Computed values

compound	case	method	remark	log10 of the reverse rate constant in s⁻¹ at 300 °C, per site at unit coverages
the reaction H2O* + Cl* → HCl* + OH* on Mo/N-terminated β-Mo2N(001)	-	harmonic transition-state theory on r2SCAN+rVV10//rev-vdW-DF2	the same calculation in rev-vdW-DF2 missed its lab check on barriers	12.9
CH₃NH₂(a) → CH₂NH₂(a) + H(a) on the Al-terminated (110) face of Al₃Ta	-	harmonic transition-state theory on rev-vdW-DF2	this method missed its lab check on barriers; a lower minimum than the products' lies just after the saddle	2.9
reaction Cu(acac)2* → Cu(acac)* + acac* on Al-terminated θ-CuAl2(001) precovered with 10.9 O per nm²	1.83 nm² cell, acac: acetylacetonate	harmonic transition-state theory on RPBE//rev-vdW-DF2	the surface itself rearranges; a bond is so stretched that an adsorbate may be little more than its pieces; the layer rearranges into a higher form than its reference, and a lower one may exist; an adsorbed state may be short-lived; the layer has a lower arrangement that the search missed; counts from the reactant's rearranged layer; the top may be too high, as its layer is in a higher form than the reactant's; only an estimate, as no saddle converged; further bonds break past the saddle	-2.7
HCO* dissociation to CO* + H* at the (101̄5) surface of ruthenium	-	harmonic transition-state theory on optB88-vdW//rev-vdW-DF2	the same calculation in rev-vdW-DF2 missed its lab check on barriers	5.9